Calculated properties

Formula	Symmetry	Functional	Result
Sn3SeS3	Cmcm	r²SCAN+rVV10	elastic stiffness C44 18.2 GPa; elastic stiffness C55 14.9 GPa; elastic stiffness C66 8.7 GPa
C10H10Br6N2O2U	P-1	r²SCAN+rVV10	elastic stiffness C11 20.3 GPa; elastic stiffness C12 8.9 GPa; elastic stiffness C13 9.4 GPa; elastic stiffness C22 21.7 GPa; elastic stiffness C23 14.7 GPa; elastic stiffness C33 17.3 GPa
BaAgScS3	P21/m	r2SCAN meta-GGA	elastic stiffness C11 67.4 GPa; elastic stiffness C12 33.9 GPa; elastic stiffness C13 43.4 GPa; elastic stiffness C22 113 GPa; elastic stiffness C23 39.3 GPa; elastic stiffness C33 101 GPa
Rh6SrB4	P6/mmm, no. 191	r2SCAN meta-GGA	elastic stiffness C11 294 GPa; elastic stiffness C12 129 GPa; elastic stiffness C13 122 GPa; elastic stiffness C33 430 GPa; elastic stiffness C44 88.8 GPa
YSbS3	P21/m	r²SCAN+rVV10	elastic stiffness C44 36.4 GPa; elastic stiffness C55 30.4 GPa; elastic stiffness C66 41.4 GPa; elastic stiffness C15 4.4 GPa; elastic stiffness C25 -2.8 GPa; elastic stiffness C35 -4.5 GPa
Ga3AuY2	Cm, no. 8	r2SCAN meta-GGA	elastic stiffness C11 158 GPa; elastic stiffness C12 65.3 GPa; elastic stiffness C13 39.9 GPa; elastic stiffness C22 164 GPa; elastic stiffness C23 64.0 GPa; elastic stiffness C33 158 GPa
HfNi6Al	P4/mmm	r2SCAN meta-GGA	elastic stiffness C11 288 GPa; elastic stiffness C12 149 GPa; elastic stiffness C13 168 GPa; elastic stiffness C33 266 GPa; elastic stiffness C44 136 GPa; elastic stiffness C66 121 GPa
Tl4CdV5O15Cl	P4	r2SCAN meta-GGA	elastic stiffness C11 103 GPa; elastic stiffness C12 51.1 GPa; elastic stiffness C13 23.0 GPa; elastic stiffness C33 26.3 GPa; elastic stiffness C44 13.4 GPa; elastic stiffness C66 26.1 GPa
Mg2CrTaN4	P2/m	r2SCAN meta-GGA	elastic stiffness C11 460 GPa; elastic stiffness C12 88.1 GPa; elastic stiffness C13 93.3 GPa; elastic stiffness C22 491 GPa; elastic stiffness C23 85.8 GPa; elastic stiffness C33 441 GPa
Sn2FeZnO6	P1, no. 1	r²SCAN+U	elastic stiffness C24 13.3 GPa; elastic stiffness C25 -20.4 GPa; elastic stiffness C26 -0.1 GPa; elastic stiffness C34 6.2 GPa; elastic stiffness C35 -17.1 GPa; elastic stiffness C36 -2.6 GPa
La3Si5	Cmcm, no. 63	r2SCAN meta-GGA	elastic stiffness C44 43.2 GPa; elastic stiffness C55 43.4 GPa; elastic stiffness C66 42.9 GPa
C8H5Mn2NO8	P-1, no. 2	r²SCAN+rVV10	elastic stiffness C24 1.1 GPa; elastic stiffness C25 0.0 GPa; elastic stiffness C26 1.6 GPa; elastic stiffness C34 0.7 GPa; elastic stiffness C35 10.8 GPa; elastic stiffness C36 1.6 GPa
C12H16AgBF4N4O2	P-4, no. 81	r²SCAN+rVV10	elastic stiffness C16 1.1 GPa
Cu11Mg4O15	Pm	r2SCAN meta-GGA	elastic stiffness C46 4.3 GPa
FeMg10O11	P-1, no. 2	r²SCAN+U	elastic stiffness C44 140 GPa; elastic stiffness C55 125 GPa; elastic stiffness C66 122 GPa; elastic stiffness C14 -6.2 GPa; elastic stiffness C15 -16.1 GPa; elastic stiffness C16 -11.7 GPa
Sn2Ba	P-3m1, no. 164	r2SCAN meta-GGA	elastic stiffness C11 75.1 GPa; elastic stiffness C12 23.5 GPa; elastic stiffness C13 23.5 GPa; elastic stiffness C33 48.2 GPa; elastic stiffness C44 29.5 GPa; elastic stiffness C14 -15.0 GPa
ZnY6Se2S3	C2/m, no. 12	r2SCAN meta-GGA	elastic stiffness C46 20.8 GPa
Sc5AuZn4	P4/mmm	r2SCAN meta-GGA	elastic stiffness C11 129 GPa; elastic stiffness C12 67.5 GPa; elastic stiffness C13 67.5 GPa; elastic stiffness C33 127 GPa; elastic stiffness C44 71.1 GPa; elastic stiffness C66 72.7 GPa
SnCuNi6	P-6m2, no. 187	r2SCAN meta-GGA	elastic stiffness C11 279 GPa; elastic stiffness C12 156 GPa; elastic stiffness C13 120 GPa; elastic stiffness C33 333 GPa; elastic stiffness C44 61.3 GPa
Ag2PTeSe4	P1	r²SCAN+rVV10	elastic stiffness C24 -4.5 GPa; elastic stiffness C25 1.2 GPa; elastic stiffness C26 -8.1 GPa; elastic stiffness C34 -1.8 GPa; elastic stiffness C35 2.7 GPa; elastic stiffness C36 -4.4 GPa
NiGeSe	P21/c	r2SCAN meta-GGA	elastic stiffness C46 -16.4 GPa
Sr2AsN2	C2/m, no. 12	r2SCAN meta-GGA	elastic stiffness C11 99.0 GPa; elastic stiffness C12 11.0 GPa; elastic stiffness C13 31.4 GPa; elastic stiffness C22 67.0 GPa; elastic stiffness C23 18.6 GPa; elastic stiffness C33 38.1 GPa
AuNb8	I4/mmm, no. 139	r2SCAN meta-GGA	elastic stiffness C11 250 GPa; elastic stiffness C12 163 GPa; elastic stiffness C13 140 GPa; elastic stiffness C33 261 GPa; elastic stiffness C44 47.0 GPa; elastic stiffness C66 46.8 GPa
Sn3Pt2Sr2	C2/m, no. 12	r2SCAN meta-GGA	elastic stiffness C46 -3.8 GPa